First-principles data

Formula	Space group	Functional	Remark	Result
CsSb₂S₄	P1̄, #2	r2SCAN+rVV10	without LO-TO splitting	top zone-centre optical mode 477 cm-1
LaTeF	P6₃/mmc, #194	r²SCAN	-	κph,a (300 K, r2SCAN BTE) 4.34 W m⁻¹ K⁻¹; lattice thermal cond. κ_latt ∥ b (T = 300 K, r2SCAN, Boltzmann eq.) 4.34 W m⁻¹ K⁻¹; κL,c(300 K) from DFT (r2SCAN) + phonon BTE 5.29 W m⁻¹ K⁻¹; Λ at κ_cum/κL = 0.5 (r2SCAN phonon BTE, 300 K) 19.6 nm; r2SCAN-BTE orientationally averaged lattice thermal conductivity at 300 K in the isotopically pure limit 4.76 W m⁻¹ K⁻¹; 4-phonon to total scattering rate ratio for heat-carrying modes (phonon BTE, r2SCAN, 300 K) 13.7 %